When the gas-phase reaction Al(vinyl)Cl2 → AlCl2 + vinyl is calculated with a collision-limit estimate on ωB97M(2)//PBE0-D3(BJ) (remark: not checked against measurements), the upper-limit estimate of log10(k_∞ / s⁻¹) at T = 200 °C is -23.9, the upper-limit estimate of log10(k_∞ / s⁻¹) at T = 300 °C is -16.4 and the upper-limit estimate of log10(k_∞ / s⁻¹) at T = 400 °C is -11.2.
When Ti(N(CH3)2)4 adsorbed on Si-terminated C54-TiSi2(111) precovered with 8.8 Si per nm² (lateral cell area: 1.82 nm²) is calculated with RPBE//rev-vdW-DF2 (remark: the same calculation in rev-vdW-DF2 missed its lab check on clean surfaces; the search may have missed a lower arrangement of the layer), the adsorption energy E_ads (negative = bound) is 0.17 eV.
We ran PBEsol ΔSCF on HSE06 geometries on a Si atom (bonded to 1 H at 1.46 Å, 2 O at 1.63 to 1.67 Å and 1 C at 1.91 Å; bonded to the added H; 1.2 Å into the amorphous SiO2 from the interface at the C face (000-1) of 4H-SiC) at interstitial H (charge -1; 1.7 Å into the amorphous SiO2 from the interface at the C face (000-1) of 4H-SiC) in a stack of 4H-SiC slab with SiO₂-covered polar surfaces (remark: atoms' shifts narrowly missed their lab check; one small model of the interface; atoms move off their sites; the frozen core made Si's shifts 12% too large in test molecules) and found that its XPS binding-energy shift of Si 2p from the same atom's defect-free value is -1.44 eV, its initial-state part of the defect-induced Si 2p BE shift (same atom, with vs. without the defect) is -1.33 eV and its Si 2p chemical shift due to final-state effects, relative to the same atom in the defect-free system is -0.11 eV.
We ran r²SCAN on a Ga atom (bonded to 4 O; 3.37 Å from the defect) at an O vacancy (charge 0; the missing O was bonded to 3 In and 1 Ga; nearest metals In at 1.7 Å, In at 2.0 Å, Ga at 2.2 Å, In at 2.7 Å and Ga at 3.3 Å) in amorphous In-Ga oxide (In:Ga = 2:1) (remark: not checked against measurements; a learned potential made the glass; includes a lasting rearrangement of the glass; with the core hole its sign may differ) and found that its Ga 1s binding energy shift in the initial-state approximation, relative to the Ga mean in the pristine film is 0.36 eV and its defect-induced initial-state shift in the Ga 1s binding energy of the same atom is 0.22 eV.
When an O dopant on a P site in ordered InAs₀.₂₅P₀.₇₅ in P-43m (alloy with an ordered atomic arrangement) is calculated with DD-RSH-CAM (remark: a charge may not be stable; this method missed its lab check), the lower limit of the stable charge states is -1 e.
We ran r2SCAN on r2SCAN+rVV10 geometries on the reaction Si-O + HCl → Si-Cl + H-O of one molecule with one Si-O bond in amorphous SiO₂ network (lowest obtained in a survey of bonds of the same type) (remark: barely checked against measurements; a learned potential made the glass; probably about 0.2 eV too low, to judge by coupled cluster on molecules; a higher saddle may lie on the way) and found that its transition-state energy relative to the gas-phase molecule and pristine glass is 0.96 eV.
When a gain peak (mostly the N-H stretch of hydrogen-bonded NH bonded to Al and Hf) in the infrared difference spectrum (after less before, reacting groups only, field normal to the surface, 20 cm-1 line width) of the step N-H* + HfCl4 → N-HfCl3* + HCl on AlN(10-10), with one NH2 on each top Al and one H on each top N (0.9 nm² cell) is calculated with r2SCAN+rVV10 (remark: noisy force constants; the product may have lower forms), the vibrational frequency in the harmonic approximation is 3203 cm⁻¹.
When the transition state for Al(CH₃)₃ + cyclo[NHSiH₂NHSiH₂] → Al(NHSiH₂NHSiH₂CH₃)(CH₃)₂ in the gas phase (singlet path; second reactant: a molecular model of a silazane ring of two Si; surface modeled: silicon nitride) is calculated with ωB97X-D3(BJ), the Si-C distance (forming bond) is 2.33 Å and the Mayer bond order of the forming Si-C bond is 0.49.
We ran scalar-relativistic CCSD(T) on the cesium–tantalum neutral-atom pair in isolation (lowest-energy electronic solution found, vs. two non-interacting atoms) (remark: not checked against measurements; lacks spin-orbit coupling, which matters here) and found that its energy relative to the separated atoms at R = 1.2 Å is 141.8 eV, its energy relative to the separated atoms at R = 1.3 Å is 96.83 eV, its energy relative to the separated atoms at R = 1.4 Å is 65.89 eV, its energy relative to the separated atoms at R = 1.5 Å is 44.67 eV, its energy relative to the separated atoms at R = 1.6 Å is 30.35 eV and its energy relative to the separated atoms at R = 1.8 Å is 13.91 eV.
We ran optB86b-vdW on r2SCAN geometries on a Mg dopant on a Ni site in AlNi in Pm-3m (chemical potentials bounded by the elemental phases or spontaneous vacancy formation, competing compounds not considered) (remark: not checked against measurements) and found that its Mg impurity formation energy in the Ni-rich limit, referenced to bulk Mg is 2.08 eV and its Mg impurity formation energy in the Al-rich limit, referenced to bulk Mg is 1.02 eV.
We ran ωB97M-V//ωB97X-D3(BJ) on gaseous WHF3⁻ (doublet, anion of: trifluorohydridotungsten) (remark: a ground state's spin is unsure) and found that its electronic energy of the quartet relative to the doublet is 0.15 eV.
We ran RPBE//rev-vdW-DF2 on the CH₃NH₂/HfSi(210) adsorption system (Si-terminated surface, crystal axes chosen so that b < c < a) (remark: the same calculation in rev-vdW-DF2 missed its lab check) and found that its adsorption energy E_ads (negative = bound) is -0.91 eV and its formation energy E_f with respect to gaseous CH₄, NH₃ and H₂ is 0.25 eV.